## BaSrZr2O6 (#25)
rev-vdW-DF2+U results
calculated Eg^dir: 3.565 eV

## tungsten ditelluride (WTe2), nanosheet
PBE results
valence band maximum below the vacuum level: 4.70 eV